Hf(OMe)4 adsorbed on diamond(100)-(2×1), with one H on each dimer atom, molecular adsorption, coverage 0.99 nm⁻² / r2SCAN+rVV10 / shortest nonbonded distance from adsorbate Hf to surface H 3.02 Å / largest change in Hf-O bond length on adsorption 0.015 Å